Compound, Symmetry, System, Method, Remark, Result
gaseous AsH2(iPr), -, name: isopropylarsine, binary-encounter-Bethe (BEB) theory on Hartree-Fock orbitals with an ωB97M-V threshold, not checked against measurements, total electron-impact ionization cross section at 10 eV 0.174 Å²; total electron-impact ionization cross section at 12 eV 0.670 Å²; total electron-impact ionization cross section at 15 eV 2.01 Å²; total electron-impact ionization cross section at 20 eV 4.97 Å²; total electron-impact ionization cross section at 30 eV 9.14 Å²; total electron-impact ionization cross section at 50 eV 12.3 Å²
free-standing single layer of 1T-ZrSe2 with one adsorbed hydrogen atom, -, -, r2SCAN+rVV10, depends on the cell's size; the same atoms are lower as another defect; such values missed their lab check, acceptor ionization energy (-/0) 0.97 eV; trap depth E_c − E_t (-/0) -0.13 eV; (0/-1) charge transition level relative to the vacuum level -5.02 eV
CH3C(CH3)OH* dissociation to CH3C(CH3)O* + H* at the (0001) surface of ruthenium, -, -, harmonic transition-state theory on r2SCAN+rVV10//rev-vdW-DF2, the same calculation in rev-vdW-DF2 missed its lab check on barriers, "log10 of the forward rate constant in s⁻¹ at 200 °C 6.5; log10 of the forward rate constant in s⁻¹ at 300 °C 7.7; log10 of the forward rate constant in s⁻¹ at 400 °C 8.6; log₁₀(k_−1/s⁻¹), reverse step, per site with θ = 1 for each reacting adsorbate, T = 300 °C 1.4"
wurtzite-phase Al0.67Sc0.33N(0001) layer between two aluminum (001) contacts held at the same potential, -, "thickness 8 cation planes, cation-ordered alloy (zigzag chains of the less abundant cation), fcc-Al strained in plane to the ferroelectric, atomically sharp interfaces, monodomain", LDA on r2SCAN+rVV10 geometries, the same calculation in HSE06 missed its lab check; an electrode reconstructed, electron injection barrier at the electrode from which the polarization points away 0.33 eV; n-type Schottky barrier with polarisation pointing towards the interface 0.86 eV; hole injection barrier at the electrode from which the polarization points away 2.51 eV; Schottky barrier for holes Φ_Bp (P toward the contact) 1.97 eV
elementary step MoN(CO)2* → Mo(CO)2* + N* over Mo/N-terminated β-Mo2N(001), -, -, harmonic transition-state theory on r2SCAN+rVV10//rev-vdW-DF2, "the same calculation in rev-vdW-DF2 missed its lab check on barriers; the barrier may be far too high, as the path may not begin at the reactant's lowest pose", log10 of the forward rate constant in s⁻¹ at 200 °C 3.8; log10 of the forward rate constant in s⁻¹ at 300 °C 5.4; log10 of the forward rate constant in s⁻¹ at 400 °C 6.5
substitutional tungsten at the Hf site in the 180° polarization domain wall lying on (100) in Pca2_1 Hf0.5Zr0.5O2, -, "with the tetragonal pattern reversed and the polar layers in register, cations ordered in planes that alternate along c, charge +2, defect at (0, 0, 0) of the non-polar parent's cell, one defect per 51 Å² of wall, wall moving with oxygen crossing the cation plane", r2SCAN on r2SCAN+rVV10 geometries, "not checked against measurements; uncorrected for its images' field, which can attract the wall", "activation energy for the domain wall to step through the defect (easier direction) 0.218 eV; migration barrier for the domain-wall step through the defect, harder direction 0.305 eV; overall DW propagation barrier across the defect site (easier direction) 0.280 eV; overall activation energy for the domain wall to cross the defect, harder direction 0.305 eV"
a shorted capacitor of tetragonal (P4mm) BaTiO3 (001) between RuO2-ended SrRuO3(001) electrodes, -, "13 cation planes thick, ending in BaO, cubic perovskite SrRuO3 strained to fit the film, abrupt single-domain model, planes counted from the interface that the polarization points away from", r2SCAN+rVV10, not checked against measurements, "polar cation–anion offset (out of plane, cation plane no. 1) 0.01 Å; polar cation–anion offset (out of plane, cation plane no. 2) 0.05 Å; polar cation–anion offset (out of plane, cation plane no. 3) 0.05 Å; polar cation–anion offset (out of plane, cation plane no. 4) 0.06 Å; polar cation–anion offset (out of plane, cation plane no. 5) 0.04 Å; polar cation–anion offset (out of plane, cation plane no. 6) 0.06 Å"
bare TiN(100), -, "reaction butanal → C4H7O* + H* (by C-H scission, with the H going to the surface's N), 1.16 nm² cell", RPBE//r2SCAN+rVV10, r2SCAN+rVV10 missed its lab check on barriers; the path was followed in a higher electronic state, "transition-state energy relative to the adsorbed state 1.23 eV; transition-state level, with the zero of energy at the separated reactants 1.08 eV"
gas-phase ion-pair formation e⁻ + α-terpinene → C7H9⁻ (SMILES CC1=CC=[C]CC1) + iPr⁺ + e⁻, -, "parent molecule: 1-isopropyl-4-methyl-1,3-cyclohexadiene", CCSD(T)//ωB97X-D3(BJ), not checked against measurements, thermodynamic threshold (T = 0 K) 10.75 eV
Si, -, "beryllium in an interstitial position, total magnetic moment 0 μB for q = +2 and 1 μB for q = +1", DD-r2SCAN, -, trap level E_t − E_v (+/2+) 0.33 eV; trap depth E_c − E_t (+/2+) 0.82 eV
neutral Ta atom interacting with a second neutral Ta atom in vacuum, -, putative electronic ground state, scalar-relativistic r2SCAN, -, HOMO level at 1.5 Å separation -3.04 eV; HOMO level at 1.6 Å separation -3.82 eV; HOMO level at 1.8 Å separation -4.00 eV; HOMO level at 2 Å separation -4.03 eV
the gas-phase dissociative ionization e⁻ + SiEt4 → SiEt3⁺ + C2H5 + 2 e⁻, -, -, B2GP-PLYP-D3(BJ)//ωB97X-D3(BJ), not checked against measurements, thermodynamic threshold (T = 0 K) 9.64 eV
wurtzite AlN with Hf on 12.5% of the cation sites and compensating vacancies on 4.17% of the cation sites, -, "stress-free, one quasi-random Al40Hf6N48 cell, single domain", HSE06, not checked against measurements, "piezoelectric tensor component e33 2.45 C m⁻²; piezoelectric tensor component e31 -0.58 C m⁻²; piezoelectric tensor component e15 -0.25 C m⁻²; clamped-film piezoelectric coefficient e31,f -1.67 C m⁻²"
single tungsten adatom on suspended monolayer MoSe2 (1H polytype) without defects, -, -, RPBE on r2SCAN+rVV10 geometries, not checked against measurements; the top is a crossing of two electronic states; a trap on the path costs more to leave; assumes that the spin changes freely, energy barrier for passing through the monolayer from the landing site 0.17 eV
Al(CH3)Br2* dissociation to Al(CH3)Br* + Br* at the (111) surface of molybdenum, -, -, harmonic transition-state theory on optB88-vdW//rev-vdW-DF2, the same calculation in rev-vdW-DF2 missed its lab check on barriers, "log10 of the forward rate constant in s⁻¹ at 200 °C 10.6; log10 of the forward rate constant in s⁻¹ at 300 °C 10.9; log10 of the forward rate constant in s⁻¹ at 400 °C 11.1; log₁₀(k_−1/s⁻¹), reverse step, per site with θ = 1 for each reacting adsorbate, T = 300 °C 7.8; log₁₀ of the surface reaction probability per collision from the gas phase at 300 °C 0.0"
GaN, -, "iron-for-gallium substitution, lowest formation energy configuration for each q", DD-r2SCAN, not checked against measurements, "lowest eigenvalue of the elastic dipole tensor in charge state -1, with the Fermi level at the VBM (positive for lattice expansion) 2.7 eV; elastic dipole tensor, middle principal component, q = -1, E_F at VBM, positive if the defect expands the lattice 3.9 eV; largest eigenvalue of the defect force-dipole tensor at charge -1, with the Fermi level at the valence band edge (positive when the defect expands the lattice) 5.8 eV"
the gas-phase reaction GaH2Et → GaH3 + C2H4, -, -, CCSD(T)//PBE0-D3(BJ), not checked against measurements, "molar enthalpy of reaction, Δ_rH_m, at 298 K 109.9 kJ/mol"
alpha-CaF2, -, "interstitial fluorine, lowest formation energy configuration for each q", r²SCAN, not checked against measurements, isotropic elastic dipole in charge state -1 with the Fermi level at the VBM (positive for lattice expansion) 4.7 eV
non-crystalline Al2O3 carrying 7.2 OH per nm² of surface, -, "Cl atom (bonded to Sn; Cl-Sn 2.39 Å; one of 2 alike) of intact adsorbed SnCl4, θ = 0.90 nm⁻²", r2SCAN+rVV10, "one small patch, and a learned potential made the glass; the surface is metastable, as it has a lower form", height z (z = 0 at the top heavy atom of the adsorbate-free surface) 0.2 Å
La3Se4, "I-43d, no. 220", r²SCAN geometry, r²SCAN, "without dispersion, so weakly bound layers or chains may lie too far apart", average Fermi velocity 2.14 ×10⁵ m/s
gaseous CoCl2(OH), -, name: dichloro(hydroxo)cobalt, ωB97M-V//ωB97X-D3(BJ), "not checked against measurements; unsure, as CCSD(T) disagrees", first adiabatic ionization energy (cation relaxes to a rearranged structure) 10.35 eV
single aluminum adatom on suspended monolayer TaS2 (1H polytype) without defects, -, at the energy maximum along the penetration reaction coordinate, rev-vdW-DF2, -, deformation energy of the sheet 6.22 eV
elementary step SiH3Cl* → SiH3* + Cl* on Si-terminated MoSi2(10-11) (hexagonal phase), -, -, harmonic transition-state theory on optB88-vdW//rev-vdW-DF2, the same calculation in rev-vdW-DF2 missed its lab check on barriers; the saddle is mainly another motion than the bond's breaking; further bonds break past the saddle, "log10 of the forward rate constant in s⁻¹ at 200 °C 9.3; log10 of the forward rate constant in s⁻¹ at 300 °C 9.7; log10 of the forward rate constant in s⁻¹ at 400 °C 10.0; log₁₀(k_−1/s⁻¹), reverse step, per site with θ = 1 for each reacting adsorbate, T = 300 °C 3.4; log₁₀ of the surface reaction probability per collision from the gas phase at 300 °C -1.9"
defect complex of an oxygen vacancy and an added nitrogen atom near the a-Al2O3/a-InGaZnO4 heterointerface, -, distance from interface 1 into the amorphous Al2O3: 1.2 Å, r²SCAN, one site in one model; includes a wider rearrangement of the stack; not checked against measurements, "E_b(N) at constant q = +1 (vs. free N atom, E_b > 0 means bound) 2.67 eV; E_b(N) at constant q = 0 (vs. free N atom, E_b > 0 means bound) 4.54 eV"